Sc3Ni6Zn2In (Immm) was studied in DFT-PBEsol (remark: doubtful: the average over energy may be far from the value at the Fermi level itself, and can even change the other way), where its density of states within about 0.4 eV of the Fermi level equals 0.669 states/eV per atom. Within DFT-HSE06, As₈MgSi₄Zn₃ (P1) is found to have a lattice constant a of 6.516 Å, a lattice constant b of 6.793 Å, a lattice constant c of 8.009 Å, a density of 4.367 g/cm³ and a mean distance to the nearest neighbour of 2.386 Å. Br₄PbSr (C2/m) was studied in r2SCAN+rVV10, where its lattice constant a equals 14.60 Å, its lattice constant b equals 4.474 Å, its lattice constant c equals 7.766 Å, its density equals 4.744 g/cm³, its mean distance to the nearest neighbour equals 3.039 Å and its mean distance from Sr to its 6 nearest neighbours equals 3.046 Å. Within r2SCAN+D3(BJ), ISeY (Pmmn) (-3% biaxial strain parallel to (001)) is found to have a computed band gap of 2.39 eV. BiSbSc₃Te (C2/c) was studied in PET-OMat-S (machine-learned potential), where its shear modulus (Hill average) equals 30.01 GPa, its Young's modulus (Hill average) equals 76.91 GPa, its highest zone-centre vibration of the computed cell equals 205.5 cm⁻¹, its energy of mixing from Sc3Sb2Te and Sc3Bi2Te in the Immm structure equals 0.151 meV/atom, its Poisson's ratio (Hill average) equals 0.281 and its longitudinal speed of sound in a polycrystal equals 3.968 km/s. Within MACE-MPA-0 (machine-learned potential), L10 PtZn is found to have a highest zone-centre vibration of the computed cell of 175.8 cm⁻¹. Within EAM (force field), Ag₄CoNi (P4/mmm) is found to have a shear modulus (Hill average) of 42.74 GPa, a Young's modulus (Hill average) of 114.7 GPa, an elastic constant C11 of 190.7 GPa, an elastic constant C12 of 67.68 GPa, an elastic constant C13 of 105.9 GPa and an elastic constant C33 of 149.6 GPa. InLu₃S (Pm3̄m) was studied in DFT-r2SCAN, where its energy of formation equals -0.92 eV/atom.